Simulation summary

DFT-HSE06 run on ordered CuAlSe0.5S1.5 in C2, no. 5, under uniaxial strain of +2% in the [010] direction, other dimensions fixed finished: calculated E_g^dir = 2.770 eV, energy relative to the unstrained structure = 2.481 meV/atom, axial stress under uniaxial loading (tensile positive) = 2.024 GPa
DFT-HSE06 run on TiZr2N3 (titanium zirconium nitride) in P63/mmc, no. 194 finished: near-Fermi-level density of states (DOS, window half-width ≈ 0.4 eV) = 0.401 states/eV per atom
SevenNet-0 (machine-learned potential) run on CaCdH2O2F2 in Pm finished: V/N = 12.4 Å³ per atom
B3LYP run on CuAgSiSe3 in P21, no. 4 finished: bulk elastic modulus = 48 GPa
AM05 run on Ca-Ag-Al compound CaAgAl6 in P4/mmm, no. 123 finished: near-Fermi-level density of states (DOS, window half-width ≈ 0.2 eV) = 0.228 states/eV per atom
PET-MAD-S 1.6 (machine-learned potential) run on ordered In0.75Al0.25P0.25As0.75 in Pmm2, no. 25, external pressure of 2 GPa (remark: without LO-TO splitting) finished: highest Γ-point phonon frequency = 391 cm^-1
PET-OMAD-S (machine-learned potential) run on In4BiSb2Se in I-42m, +1% biaxial strain in the (100) plane (remark: without LO-TO splitting) finished: highest Γ-point phonon frequency = 173 cm^-1
DFT-PBEsol run on In2B3As4Sb in Cm, no. 8 (remark: without LO-TO splitting) finished: highest Γ-point phonon frequency = 608 cm^-1
SCAN run on Ti2NiPd in P4mm finished: near-Fermi-level density of states (DOS, window half-width ≈ 0.2 eV) = 1.138 states/eV per atom, average band velocity magnitude at E_F = 2.161 10⁵ m/s
DFT-r2SCAN run on Ca2NH in P-3m1 finished: density = 2.437 g/cm3, ⟨d_NN⟩ = 2.463 Å, a-axis length = 3.490 Å, length of lattice vector c = 6.146 Å, Ca-site bond length averaged over the 6 nearest neighbours = 2.543 Å
PBEsol0 run on ordered Mg0.8Zn0.2S in R3m, no. 160 finished: calculated bandgap = 4.44 eV
PET-OMat-S (machine-learned potential) run on Ag2CdGeSe3Te in Cm, no. 8 finished: formation enthalpy = -0.27 eV atom⁻¹